Calculated properties

crystal, symmetry, case, theory, transition-state rhodium magnetic moment [Bohr magnetons], V_rel (saddle point) [Å^3], minimum Rh-Al distance at the transition state [Å], minimum Rh-Ti distance at the transition state [Å]
Ti2AlC, #194, Rh hopping between interstitial positions, DFT (r2SCAN), 0, 10.3, 2.29, 2.51